DFT results

Formula	Space group	Case	Method	Remark	Result
4H-SiC	-	silicon vacancy complexed with substitutional boron on the silicon site, ground-state structure at each charge state q	HSE06	the spin is unsure; the pair may not be bound; not checked against measurements	algebraically smallest eigenvalue of Pij, the elastic dipole tensor, in the -2 charge state with EF at the valence-band edge (positive if the crystal expands) -9.8 eV; intermediate principal value of the elastic dipole tensor (positive = expansive) for charge state -2, Fermi level at the VBM -4.7 eV; maximum eigenvalue of the elastic dipole tensor Pij for q = -2 and EF = E_VBM (positive = expansive) -0.7 eV
Ti_2 cluster on the bare TiSi₂(001) surface of the C54 phase	-	lowest energy found, reactions with the surface allowed	PBEsol	the same calculation in r2SCAN+rVV10 missed its lab check; may include a change of the surface itself; it reacts with the surface, and a lower structure may well be missing; the thin slab distorts; the surface is metastable, as it has a lower form	cluster binding energy per atom vs. separated adatoms on the surface (positive = bound) -1.09 eV; energy per atom above the bulk-metal reference -0.48 eV; per-atom atomization energy of the supported cluster, to free atoms and the bare surface 6.31 eV
single Rh_N substitution 2.1 Å below the (100) surface of TiN	-	-	RPBE on rescaled rev-vdW-DF2 geometries	the same calculation in rev-vdW-DF2 missed its lab check on pure metals	energy to substitute Rh for N, with Rh from Rh(s) and N released as gaseous NH₃ minus 3/2 H₂ 5.14 eV; energy of segregation from the corresponding site 4.3 Å deep to this site (negative if favorable) -0.26 eV
HfO₂(1̄11) (monoclinic, hydroxylated, 2.3 terminal OH nm⁻² + 2.3 bridging OH nm⁻²)	-	C atom (in C6H18N3Sn; bonded to 3 H and N; one of 6 alike) of the adsorbed product of the step O-H* + Sn(NMe2)4 → O-Sn(NMe2)3* + HNMe2, coverage = 0.76/nm2	HSE06 ΔSCF on r²SCAN+rVV10 geometries	its lab check passed, but had no case like this; the product may have lower forms	C 1s BE (vs. E_vac of the adsorbate-free surface, one-point calibration to experiment) 290.43 eV
Σ11 (113)[1-10] symmetric tilt grain boundary in fluorite NiSi2	-	42-site bicrystal, 3.8 Å wide at its narrowest, GBs every 12 Å, 450 eV basis cutoff, strained along the GB normal at 0 K with lateral lattice constants fixed, ε = 0 at the pristine bicrystal length, positive = tensile	r2SCAN	-	normal stress σ at a strain of 15% 16.2 GPa; normal stress σ at a strain of 18% 18.5 GPa; normal stress σ at a strain of 21% 16.5 GPa
a-In-Zn-O (cation ratio In:Zn = 2:1)	-	O atom (bonded to 4 In; 2.64 Å from the defect) at an O vacancy holding one H (charge +1; as H on metal; the missing O was bonded to 3 In and 1 Zn; nearest metals Zn at 2.0 Å, In at 2.1 Å, In at 2.2 Å, In at 2.8 Å and In at 3.5 Å)	r2SCAN	such values missed their lab check; a learned potential made the glass; the sign means little, as η is near 1	¹⁷O quadrupolar coupling constant C_Q -2.33 MHz; asymmetry ηQ of the quadrupole coupling tensor 0.97
alpha-Al₂O₃	R3̄c	substitutional yttrium on the aluminum site complexed with substitutional carbon on the oxygen site, charge -1, spin 1/2, about C1 symmetry, nucleus: O with 4 Al at 1.85 to 2.04 Å, 2.66 Å from the atom with the most spin	r²SCAN on HSE06 geometries	-	electric quadrupole interaction constant eQV_zz/h of O-17 2.78 MHz; spin density integrated over the atom's Voronoi cell 0.040 electrons
the reaction Al(N(CH3)2)2(Me-amd)* → Al(N(CH3)2)2* + Me-amd* on Al/Ru-terminated RuAl(110)	-	Me-amd: N,N'-dimethylacetamidinate	harmonic transition-state theory on r²SCAN+rVV10//rev-vdW-DF2	the same calculation in rev-vdW-DF2 missed its lab check on barriers; the slab's lower magnetic state isn't used	log10(kf/s⁻¹) at 200 °C 9.4; log10(kf/s⁻¹) at 300 °C 10.2; log10(kf/s⁻¹) at 400 °C 10.7; log₁₀(k_−1/s⁻¹), reverse step, per site with θ = 1 for each reacting adsorbate, T = 300 °C 7.8; log10 of the reactive uptake coefficient per gas-surface collision at T = 300 °C 0.0
reaction of NbI₅ with SiH₂Cl₂ to form Nb(SiHCl₂)I₄ and HI in the gas phase	-	-	transition-state theory with Eckart tunneling on PBE0-D3(BJ)//ωB97X-D3(BJ)	not checked against measurements	base-10 logarithm of the limiting high-pressure rate constant k∞ in cm³ molecule⁻¹ s⁻¹ at 100 °C -26.2; base-10 logarithm of the limiting high-pressure rate constant k∞ in cm³ molecule⁻¹ s⁻¹ at 200 °C -24.0; base-10 logarithm of the limiting high-pressure rate constant k∞ in cm³ molecule⁻¹ s⁻¹ at 300 °C -22.5; base-10 logarithm of the limiting high-pressure rate constant k∞ in cm³ molecule⁻¹ s⁻¹ at 400 °C -21.4
substitutional Na on the Zr site in amorphous Ru₅₀Zr₅₀	-	avg. over sites	r2SCAN	not checked against measurements; a learned potential made the glass; only 1 site gave a value; sites were chosen for an easy hop of the host's atom	binding energy to a neighboring Zr vacancy (positive = attractive) 0.30 eV
amorphous In-Ga oxide (In:Ga = 2:1)	-	O atom (bonded to 2 In and 1 Ga; 3.45 Å from the defect) at two interstitial H from a split H2 (charge 0; as one H on metal and a hydroxyl; the metals nearest to either H are In at 1.7 Å, Ga at 2.5 Å, In at 2.7 Å, In at 2.8 Å and In at 3.0 Å)	r2SCAN	such values missed their lab check; a learned potential made the glass	¹⁷O quadrupolar coupling constant C_Q 4.89 MHz; asymmetry ηQ of the quadrupole coupling tensor 0.65
bare In0.5Ga0.5As(110)	-	surface Ga atom (bonded to 3 As, and to F of the adsorbate; 2.7 Å below the adsorbate-free surface's top heavy atom) beside reacted NF3 (split into F2N (on As) and F (on Ga and In)), coverage 0.69 per nm²	r²SCAN ΔSCF on r²SCAN+rVV10 geometries	its lab check passed, but had no case like this; the alloy is an ordered stand-in; other products may be lower	Ga 2p3/2 relative binding energy (substrate line set to zero) 0.30 eV; Ga 2p3/2 XPS shift due to initial-state effects, measured from the substrate's own peak -0.04 eV; final-state (screening) contribution to the Ga 2p3/2 binding energy shift from the substrate line 0.34 eV
N(CH₃)₂ adlayer on Al-terminated D0₂₃ ZrAl₃(110)	-	in-plane cell area 1.47 nm²	rev-vdW-DF2	-	surface work function at 2.7 adsorbates/nm² 3.41 eV; mean Bader charge per adsorbate at 2.7 per nm² -0.90 e; surface work function at 3.4 adsorbates/nm² 3.50 eV; mean Bader charge per adsorbate at 3.4 per nm² -0.88 e; surface work function at 4.1 adsorbates/nm² 3.58 eV; mean Bader charge per adsorbate at 4.1 per nm² -0.86 e
amorphous TeO2	-	reaction Te-O + NH3 → Te-NH2 + H-O of one molecule with one Te-O bond, at one 2.12 Å bond picked for a low product, with the attacked Te bonded to 4 O, and the leaving O to 2 Te at an angle of 141° to the bond	r²SCAN+rVV10	not checked against measurements; a learned potential made the glass; other bonds change too	encounter complex energy relative to the infinitely separated molecule and glass 1.17 eV
amorphous Ga-Zn oxide (Ga:Zn = 1:1)	-	O atom (of a hydroxyl; neighbours Zn at 2.04 Å (which has 4 O), Zn at 2.08 Å (4 O), Zn at 2.15 Å (4 O); H at 0.983 Å; 0.98 Å from the defect) at interstitial H (charge +1; as a hydroxyl; nearest metals Zn at 2.4 Å, Zn at 2.5 Å, Zn at 2.5 Å, Ga at 3.0 Å and Zn at 3.0 Å)	LAK ΔSCF on r²SCAN geometries	a learned potential made the glass; without the cell's charged background, about 0.2 eV higher per unit of positive charge	O 1s core-level shift (CLS) from the mean O binding energy in the pristine film 1.59 eV
aqueous conversion of [Sc(SO4)(OH)(H2O)5] (pentagonal bipyramidal, singlet, ligand bound by 1 sulfuryl O) to [Sc(SO4)(OH)(H2O)4] (octahedral, singlet, ligand bound by 1 sulfuryl O)	-	balanced by liquid water; ligand, in any protonation state: sulfate	LC-ωPBE-D3(BJ)/SMD//B3LYP-D4 with no outer waters	not checked against measurements	standard ΔG at 25 °C -23.8 kJ mol⁻¹
intermediate 2 of the aqueous Al(OH)₂(H₂O)-PH₂ + HF reaction (Al-P bond breaking, cluster model of AlP)	-	3 further explicit waters, etchant at 1 mol/L, a path on which the metal first binds the new group; at this point: with the bond whole and a new group other than water on the metal	ωB97M-V/SMD//B3LYP-D4	-	Wiberg index of the scissile Al–P bond to the leaving group 0.34; IAO atomic charge at the Al centre 1.46 e; leaving P atom charge (IAO) 0.18 e; WBI of the newly formed Al–F bond 0.48
amorphous In-Zn oxide (In:Zn = 1:1)	-	nearest metal to an H on metal at interstitial H (charge -1)	HSE06 ΔSCF on r²SCAN geometries	not checked against measurements; a learned potential made the glass; without the cell's charged background, about 0.2 eV higher per unit of positive charge; some sites may ionize in a larger cell; some sites include a lasting rearrangement of the glass; most sites probably have a lower form	Zn 2p XPS binding-energy shift from the element's average in the defect-free film (mean over 18 Zn-occupied sites) 0.01 eV; lowest shift in Zn 2p core-electron binding energy (ΔCEBE) among 18 zinc sites, measured from the zinc mean in the defect-free film -0.45 eV; shift in Zn 2p core-electron binding energy (ΔCEBE) from the Zn average of the film without defects, maximum of 18 zinc sites 0.43 eV; ΔEB(Zn 2p) averaged over the 14 sites with a first coordination shell of 3 O and 1 H, measured from the mean Zn value in the film without defects 0.05 eV; ΔEB(Zn 2p) averaged over the 4 sites with a first coordination shell of 4 O and 1 H, measured from the mean Zn value in the film without defects -0.13 eV
bare Ru(0001)	-	ordered monolayer of the phosphonic acid C18H39O3P (R-PO(OH)2 → RPO3H* + ½ H2, R = octadecyl), 3.17 molecules per nm², 1 per cell	rev-vdW-DF2	this kind of calculation missed its lab check; such changes were mostly too negative	WF shift vs. uncoated substrate -2.22 eV
(110) CuCl	-	reaction CuI* → Cu vacancy + CuI(g) at a top Cu atom (originally bonded to 3 Cl), surface area of 1.60 nm² per cell	r²SCAN+rVV10	not checked against measurements; the whole slab distorted, so it may not be the real surface	energy to desorb the etch product 3.15 eV
the aqueous cleavage of the Si-N bond of Si(NH2)2F-NHSiH3 (a cluster model of silicon nitride) by HF2⁻	-	6 further explicit waters, etchant at 1 mol/L, associative path	ωB97M-V/C-PCM//B3LYP-D4	this method missed its lab check; probably overstates the barrier, as another protonated group would leave first; another path, with a much lower barrier, may be taken instead; ωB97M-V's Si-N barriers are far below those from measured etch rates	Gibbs energy of activation at 25 °C taken as the largest increase from the reactants or any preceding minimum on or off the reaction path 63.9 kJ mol⁻¹; log10(k_Eyring/s⁻¹) per bond at 25 °C with 1 mol/L etchant 1.6
bare W(110) slab	-	O atom (bonded to C and Si, and to 2 W of the surface) of intact adsorbed Si(OEt)4, coverage = 0.88/nm2	RPBE ΔSCF on r²SCAN+rVV10 geometries	not checked against measurements; partly dissociated, with a bond stretched by over 18%; at best metastable, as a reacted form is lower	core-level O 1s binding-energy shift (relative to O bonded to C and Si in gaseous Si(OEt)4, after adding the adsorbate-free surface's work function) -0.56 eV
beta-Si₃N₄	P6₃/m	substitutional potassium on the silicon site, defect charge -3, off-center K resembling an interstitial next to a vacancy, scattering by free carriers excluded, mean over crystal directions	HSE06 (partly with r²SCAN force constants) + T-matrix and Boltzmann transport	the same calculation in r2SCAN missed its lab check on dopants that give free carriers; the defect's scattering is probably a little low; this method makes the pure crystal's conductivity far too high; rough, as a distortion around the defect is nearly unstable	κL at room temperature with 1 × 10¹⁷ defects/cm³ 204 W/(m K); κ_lat(300 K) at a defect concentration of 1×10¹⁸ cm⁻³ 198 W/(m K); κ_lat(300 K) at a defect concentration of 1×10¹⁹ cm⁻³ 161 W/(m K); κph (T = 300 K, N_def = 1 × 10²⁰ cm⁻³) 76.6 W/(m K)
Si0.5Ge0.5(100)-(2×1), with one Cl on each dimer atom, after adsorbing 13.1 O per nm²	-	1.23 nm² cell	r²SCAN+rVV10	a rebuilt layer, which a real surface needn't reach; one random arrangement of the alloy	mean Bader charge before the modification, lifted surface Ge bonded to 1 O of the added atoms 0.08 e
Mn at the Σ17 (530)[001] symmetric tilt grain boundary in bcc Mo	-	1.15 solute atoms per nm²	RPBE	the same calculation in r2SCAN missed its lab check	segregation energy at the most favorable segregation site, referenced to the lowest-energy bulk Mo site (negative means segregation is favorable) -0.51 eV
interstitial H near the interface of amorphous Al2O3 on ZnO(11-20)	-	depth 5.5 Å in ZnO from interface 1, O-bonded (1) at charge +1, Zn-bonded (3) at charge -1	HISS	one site in one model; shallow levels aren't counted	charge state stable throughout the band gap of ZnO 1 e
zincblende GaP	-	substitutional tellurium on the phosphorus site, charge +1, atom: Ga with 3 P at 2.33 Å and 1 Te at 2.64 Å, 2.6 Å from the defect	r2SCAN	-	ground-state Bader charge of Ga 0.76 e; Ga Bader charge variation ΔQ with respect to the perfect lattice -0.04 e
diamond-cubic Ge	Fd3̄m	hydrogen interstitial complexed with substitutional bismuth, at the measured lattice, charge 0, C3v symmetry, local vibrational mode: the highest of 2, mainly a stretch of Ge-H	r2SCAN	the cell may be too small	vibrational frequency in the harmonic approximation 1818 cm^-1; harmonic mode frequency ω (64-site supercell, Brillouin zone sampled at one point) 1816 cm^-1; harmonic LVM frequency ω after D-for-H substitution at the defect 1292 cm^-1
(101) α-cristobalite SiO₂ bearing 4.9 NH₂ groups per nm²	-	etch step (*O)2SiF2 + HCl(g) → (*O)SiClF2 + *OH (HCl breaking the Si-O back bond; once the site has reacted with 1 HF), simulation cell of 1.63 nm²	r²SCAN+rVV10	a proton is already shared or passed in the adsorbed state; the surface is metastable, as it has a lower form	ZPE correction to Ea (adsorbed state → TS) -0.02 eV; ZPE correction to E_ads (before reaction) 0.09 eV
In-Ga-Zn oxide (amorphous, 1:4:1 metal atomic ratio)	-	Ga atom (with a share of the trapped electrons; neighbours O at 1.91, 1.93, 1.93 and 2.32 Å; nearest metal Ga at 2.59 Å; 1.78 Å from the defect) at an O vacancy (charge 0; the missing O was bonded to 3 Ga and 1 Zn; nearest metals Ga at 1.4 Å, Ga at 1.8 Å, Ga at 2.4 Å, Zn at 2.5 Å and Ga at 3.7 Å)	HSE06 on r²SCAN geometries	such values missed their lab check; a learned potential made the glass; the sign means little, as η is near 1	NQCC C_Q for Ga-71 19.8 MHz; asymmetry ηQ of the quadrupole coupling tensor 0.94
In-Ga-Zn oxide (amorphous, 1:2:1 metal atomic ratio)	-	H on metal at an O vacancy holding one H (charge -1; with two electrons trapped on metals)	r2SCAN	such values missed their lab check, which had only other elements; a learned potential made the glass; some sites may ionize in a larger cell; some sites aren't minima in HSE06; some sites include a lasting rearrangement of the glass; most sites are probably less stable than at charge +1	²H quadrupole coupling constant magnitude C_Q averaged over the 5 sites where the ²H bonds to 1 Ga and 1 Zn 0.076 MHz; ²H quadrupole coupling constant magnitude C_Q averaged over the 6 sites where the ²H bonds to 1 In and 1 Zn 0.060 MHz
In-Ga-Zn oxide (amorphous, 1:3:2 metal atomic ratio)	-	Zn atom (bonded to 4 O; 3.09 Å from the defect) at an O vacancy holding one H (charge -1; as H on metal; the missing O was bonded to 2 Ga and 2 Zn; nearest metals Ga at 1.8 Å, Zn at 2.2 Å, Ga at 2.4 Å, Zn at 3.3 Å and Ga at 3.6 Å)	r2SCAN	not checked against measurements; a learned potential made the glass; metals trap two of the electrons, and in HSE06 such forms are almost never as stable as charge +1; without the cell's charged background, about 0.2 eV higher per unit of positive charge; with the core hole its sign may differ	initial-state Zn 1s core-level shift (CLS) from the mean Zn binding energy in the defect-free film 0.23 eV; initial-state Zn 1s core-level binding energy shift relative to the same atom in the defect-free structure 0.04 eV